Computed values

formula & space group & method & remark & total magnetic moment per atom [μB per atom] \\
\hline
Sc₂BeAl₃ & No. 194 & r²SCAN & the magnetic order is undecided & 0.10 \\
ScInN2 & P-6m2 & r²SCAN & - & 0.00 \\
Cs₂LuGaO₄ & No. 82 & r2SCANh & - & 0.00 \\
LaIn5I8 & I-4 & r2SCAN+rVV10 & - & 0.00 \\
MgAg₃Ga₂ & No. 59 & r²SCAN & - & 0.00 \\
TiB₂O₅ & No. 38 & r2SCANh & - & 0.00 \\
YIrO₅ & No. 15 & r²SCAN & - & 0.00 \\
Zn2Si15P2S & P-4m2 & HSE & - & 0.00 \\
Co7As & Fm-3m & r²SCAN & - & 1.50 \\
CePd₆O₈ & No. 225 & r²SCAN & - & 0.00 \\
CaZrO₃ (calcium zirconate) & No. 167 & r2SCAN+rVV10 & - & 0.00 \\
KAlSb₄ & No. 62 & r2SCAN+rVV10 & - & 0.00 \\
ScHf₃Be₄Ge₄ & No. 187 & GGA-PBEsol & - & 0.00 \\
RuAsTe & No. 14 & r2SCAN+rVV10 & - & 0.00 \\
CuMn₃Se₄ & No. 215 & r²SCAN & the magnetic order is undecided & 1.75 \\
Co₃B₄ & No. 115 & r²SCAN & - & 0.00 \\
BAsO₃ & No. 43 & r²SCAN & - & 0.00 \\
Ta3ReC2 & P4mm & r²SCAN & - & 0.00 \\
InGe₃As₃Se & No. 22 & HSE & - & 0.00 \\
nitratine (NaNO3) & R-3c & r²SCAN & - & 0.00 \\
BaLaOF₃ & No. 129 & r²SCAN & - & 0.00 \\
Si2O & P63/mmc & r2SCAN+D4 & - & 0.00 \\
CdGaAlSiAs₄ & No. 113 & r2SCANh & - & 0.00 \\
La₂BeO₄ & No. 14 & HSEsol & - & 0.00 \\
Rb₂Ni₂(SO₄)₃ & No. 198 & r2SCAN+U & the magnetic order is undecided & 0.00 \\
Sr2Rh3Ir2B4 & Fmmm & r²SCAN & - & 0.00 \\
Ta₅NiGa₃ & No. 193 & r²SCAN & the magnetic order is undecided & 0.00 \\
Ti₂MoC₂N & No. 164 & r²SCAN & - & 0.00 \\
LaCuZnSb₂ & No. 156 & HSE & - & 0.00 \\
Nd₃NiGa₁₀ & No. 47 & r²SCAN & 4f moments left out & 0.00 \\
Hf₂TiNb₃O₉N₃ & No. 4 & HSEsol & - & 0.00 \\
Ba₂AgAsTe & No. 194 & r2SCAN+rVV10 & - & 0.00 \\